tetragonal Hf1 N4 Ta2 V1 (space group P4mm)
functional: DFT (PBEsol)
density of states within about 0.2 eV of the Fermi level: 0.576 states/eV per atom
shear modulus (Hill average): 131.1 GPa
Young's modulus (Hill average): 345.9 GPa
elastic constant C11: 520.8 GPa
elastic constant C12: 268.5 GPa
elastic constant C13: 203.7 GPa

anti-CdI2-type Ta₂C
functional: LAK
density of states within about 0.2 eV of the Fermi level: 0.220 states/eV per atom
mean Fermi velocity: 5.411 10⁵ m/s

orthorhombic C1 N1 Nb1 Ta1 (space group Imm2)
functional: r2SCAN meta-GGA
density of states within about 0.2 eV of the Fermi level: 0.578 states/eV per atom
mean Fermi velocity: 3.150 10⁵ m/s
Drude plasma energy (mean over directions): 4.211 eV
resistivity times mean free path, ρλ (mean over directions): 10.32 10⁻¹⁶ Ω m²

MgMoPd6 (space group P4/mmm)
functional: r2SCAN meta-GGA
density of states within about 0.2 eV of the Fermi level: 0.451 states/eV per atom

rhombohedral Ag1 In1 Se2 (space group R-3m), +0.75% [1-100] uniaxial strain
functional: DFT-LDA
density of states within about 0.2 eV of the Fermi level: 0.359 states/eV per atom
mean Fermi velocity: 4.238 10⁵ m/s
energy relative to the unstrained cell: 0.279 meV/atom
uniaxial stress, positive in tension: 0.584 GPa

rhombohedral Cr1 O2 V1 (space group R-3m)
functional: DFT (PBEsol)
remark: not the ground state
density of states within about 0.2 eV of the Fermi level: 0.737 states/eV per atom
mean Fermi velocity: 2.713 10⁵ m/s
spin polarisation near the Fermi level: 10.88 %
largest spin moment on one atom: 2.142 μB

tetragonal Au4 Hf1 Mn1 (space group P4/mmm), under 16 GPa
functional: DFT (PBEsol)
density of states within about 0.2 eV of the Fermi level: 0.424 states/eV per atom
spin polarisation near the Fermi level: 14.19 %
largest spin moment on one atom: 3.810 μB

cubic Fe4 Ru1 V1 (space group F-43m)
functional: AM05
remark: doubtful
density of states within about 0.2 eV of the Fermi level: 1.472 states/eV per atom
spin polarisation near the Fermi level: -15.65 %
largest spin moment on one atom: 1.903 μB

orthorhombic Cd1 In1 Pt2 (space group Pmm2)
functional: HISS
density of states within about 0.2 eV of the Fermi level: 0.228 states/eV per atom
mean Fermi velocity: 13.28 10⁵ m/s

Ta2W2Mo (space group I4mm), +2% uniaxial strain along [100]
functional: DFT (PBEsol)
density of states within about 0.2 eV of the Fermi level: 0.498 states/eV per atom
energy relative to the unstrained cell: 6.782 meV/atom
uniaxial stress, positive in tension: 6.581 GPa

tetragonal Au1 Cu3 Ni2 (space group P4/mmm)
functional: OFR2
density of states within about 0.2 eV of the Fermi level: 0.694 states/eV per atom

NbTi3Ge2 (space group I4mm)
functional: DFT-LDA
density of states within about 0.2 eV of the Fermi level: 0.733 states/eV per atom

Zr4ZnC2Sb (space group P-6m2), on the lattice of Zr4SnC2Sb
functional: r2SCAN meta-GGA
density of states within about 0.2 eV of the Fermi level: 0.548 states/eV per atom

tetragonal Au3 Cd2 (space group I4/mmm)
functional: DFT-LDA
density of states within about 0.2 eV of the Fermi level: 0.270 states/eV per atom

CaGa3Al4 (space group P4/mmm)
functional: N12
density of states within about 0.2 eV of the Fermi level: 0.305 states/eV per atom

tetragonal Au1 Si1 Sn2 Sr1 (space group I4mm)
functional: MS1
density of states within about 0.2 eV of the Fermi level: 0.224 states/eV per atom

TaWZr2C4 (space group P2/m), on the lattice of TaWV2C4
functional: HSE06 hybrid DFT
density of states within about 0.2 eV of the Fermi level: 0.224 states/eV per atom

rhombohedral La1 Mg1 Ni2 (space group R-3m)
functional: optB88-vdW
density of states within about 0.2 eV of the Fermi level: 0.614 states/eV per atom
mean Fermi velocity: 3.656 10⁵ m/s

trigonal Ga2 Pd1 Pt3 Y2 (space group P3m1)
functional: HSE06 hybrid DFT
density of states within about 0.2 eV of the Fermi level: 0.398 states/eV per atom

hcp K
functional: DFT-LDA
density of states within about 0.2 eV of the Fermi level: 0.727 states/eV per atom
mean Fermi velocity: 7.785 10⁵ m/s

IrGaAl2 (space group Cmcm), on the lattice of CoGaAl2
functional: HSE06 hybrid DFT
density of states within about 0.2 eV of the Fermi level: 0.241 states/eV per atom

rhombohedral Pt1 Te1 (space group R-3m), -1.2% [1-100] uniaxial strain
functional: N12-SX
density of states within about 0.2 eV of the Fermi level: 0.376 states/eV per atom
mean Fermi velocity: 9.516 10⁵ m/s

TiMoGe (space group Pmmn)
functional: BEEF-vdW
density of states within about 0.2 eV of the Fermi level: 0.628 states/eV per atom

CoCuAl2 (space group Cmme), on the lattice of IrCuAl2
functional: MS0
density of states within about 0.2 eV of the Fermi level: 0.119 states/eV per atom

monoclinic Mo3 Nb1 Ta1 W1 (space group Pm), lattice parameters set to TaNbWRu₃ values
functional: LAK
density of states within about 0.2 eV of the Fermi level: 0.444 states/eV per atom

tetragonal Al2 Sr1 (space group I4₁/amd)
functional: vdW-DF-C09
density of states within about 0.2 eV of the Fermi level: 0.633 states/eV per atom

monoclinic Ag1 Al2 Cu1 (space group Cm)
functional: r2SCAN meta-GGA
density of states within about 0.2 eV of the Fermi level: 0.302 states/eV per atom
mean Fermi velocity: 9.502 10⁵ m/s
Drude plasma energy (mean over directions): 7.733 eV
resistivity times mean free path, ρλ (mean over directions): 9.196 10⁻¹⁶ Ω m²

Ti₂GeC MAX phase
functional: DFT (PBEsol)
density of states within about 0.2 eV of the Fermi level: 0.389 states/eV per atom

Mn4Al3Si (space group P4/mmm), +0.75% biaxial strain in the (001) plane
functional: DFT (PBEsol)
density of states within about 0.2 eV of the Fermi level: 0.834 states/eV per atom
spin polarisation near the Fermi level: -70.98 %
largest spin moment on one atom: 1.956 μB
energy relative to the unstrained cell: 0.495 meV/atom
mean in-plane stress, positive in tension: 0.879 GPa

Cu3Si (space group P63/mmc)
functional: r²SCAN-L
density of states within about 0.2 eV of the Fermi level: 0.275 states/eV per atom

WReS3Se (space group P3m1)
functional: HLE17
density of states within about 0.2 eV of the Fermi level: 0.645 states/eV per atom

L12 TiCo₃, (001) biaxial strain, ε = +1.5%
functional: rSCAN
remark: doubtful
density of states within about 0.2 eV of the Fermi level: 0.821 states/eV per atom
mean Fermi velocity: 2.819 10⁵ m/s
spin polarisation near the Fermi level: -91.36 %
largest spin moment on one atom: 1.421 μB